compound; system; theory; Zn-C distance (bond that the reaction forms) [Å]; Zn-C Mayer bond order (bond that the reaction forms)
intermediate of the gas-phase ligand exchange Pt(CH3)3Cp + Zn(C2H5)2 → Pt(C2H5)(CH3)2Cp + Zn(C2H5)(CH3); S = 0, new bonds formed and old bonds not yet broken; ωB97X-D3(BJ); 2.19; 0.49